DFT results

1. Mg3ZnO4 (Pmmm): HSE06 calculated band gap 4.8 eV
2. IrCu2Al (No. 216): HSE12s calculated band gap 0.0 eV
3. Bi2Se5 (No. 12): r2SCAN+D3(BJ) calculated band gap 0.0 eV
4. yttrium oxybromide (No. 129): HSE06 (remark: doubtful: it relaxed to a cell whose proportions differ from the given one's by over 8%) calculated band gap 6.0 eV
5. CaHfN2 (No. 166): ωB97X calculated band gap 6.0 eV
6. CdInGaSiO6 (No. 146): HLE16 calculated band gap 2.9 eV
7. HfFeIrIn (F-43m): HISS (remark: doubtful) calculated band gap 1.3 eV
8. BeZn3SeTe3 (No. 25): vdW-DF3-opt2 calculated band gap 1.2 eV